Simulation summary

GGA-PBEsol predicts that Cr_Fe in Co2FeS4 (I4_1/amd, No. 141) (1-in-4 replacement) has a density of states N(E) averaged over approximately E_F ± 0.4 eV of 0.735 states/eV per atom. GGA-PBEsol gives a neutral Sc vacancy in Mg3Sc3Rh2 (P-62m) (24-atom cell) a density of states N(E) averaged over approximately E_F ± 0.4 eV of 0.715 states/eV per atom. HSE predicts that Si_Ga in AlGa2CuSr (I-4m2, No. 119) (1-in-10 replacement) has a density of states N(E) averaged over approximately E_F ± 0.4 eV of 0.280 states/eV per atom. GGA-PBEsol gives C_i[0] in beta-elemental mercury (32 atoms per supercell) a density of states N(E) averaged over approximately E_F ± 0.4 eV of 0.275 states/eV per atom. PBEsol+U gives a neutral Se vacancy in NpOSe (P4/nmm) (24-atom cell) (remark: doubtful) a density of states N(E) averaged over approximately E_F ± 0.4 eV of 0.236 states/eV per atom and a spin polarisation in the vicinity of the Fermi level of 90.92 %. WC gives W3VO8 (Immm, No. 71) a density of states N(E) averaged over approximately E_F ± 0.4 eV of 0.401 states/eV per atom, a spin polarisation in the vicinity of the Fermi level of -1.07 % and a maximum spin magnetic moment on a single atom of 1.335 μB. HSE gives a neutral H interstitial in Ta5AlSi2 (I4/mcm) (32-atom cell) a density of states N(E) averaged over approximately E_F ± 0.4 eV of 0.215 states/eV per atom. r²SCAN predicts that Br substituting for F in CaAgF4 (I4/mcm) (1 in 16) (remark: doubtful: the average over energy may be far from the value at the Fermi level itself, and can even change the other way) has a density of states N(E) averaged over approximately E_F ± 0.4 eV of 0.426 states/eV per atom. HSE gives Bi_Sb (site 3 of 3) in CuPd3Sr2Sb4 (P-4m2, No. 115) (1-in-16 replacement) a density of states N(E) averaged over approximately E_F ± 0.4 eV of 0.329 states/eV per atom. HSE predicts that Ca_Ti in AgTi2 (I4/mmm, No. 139) (1-in-18 replacement) has a density of states N(E) averaged over approximately E_F ± 0.4 eV of 0.412 states/eV per atom. GGA-PBEsol predicts that N_C (site 2 of 7) in TaSi6C7 (R3m, No. 160) (x_N = 4.76%) (remark: doubtful: the average over energy may be far from the value at the Fermi level itself, and can even change the other way) has a density of states N(E) averaged over approximately E_F ± 0.4 eV of 0.159 states/eV per atom. GGA-PBEsol gives W substituting for Nb in Nb2Cr3Fe (R-3m) (1 in 8) a density of states N(E) averaged over approximately E_F ± 0.4 eV of 1.301 states/eV per atom, a spin polarisation in the vicinity of the Fermi level of 4.54 %, a total magnetization of the cell of 6.053 μB and a maximum spin magnetic moment on a single atom of 0.980 μB.